Calculated properties

We ran r²SCAN on cubic Mn2NbGa (Fm-3m, cubic) and found that its mean Bader charge (Mn) is 0.09 e, its mean Bader charge (Nb) is 0.40 e and its mean Bader charge (Ga) is -0.57 e.
When triclinic C9H7BN10 (P-1, triclinic) is calculated with r2SCAN+rVV10, the mean Bader charge (C) is 0.10 e, the mean Bader charge (H) is 0.10 e, the mean Bader charge (B) is 2.31 e and the mean Bader charge (N) is -0.39 e.